{"compound": "ordered AlAs0.75P0.25", "space_group": "Pm", "method": "DFT-HSE06", "remark": "doubtful: it includes the strain energy of another functional's geometry", "energy of mixing from AlP and AlAs in the R-3m structure [meV/atom]": 10.07}